r²SCAN gives LaScAg2 (space group P4/mmm) an average volume per atom of 23.3 A^3/atom.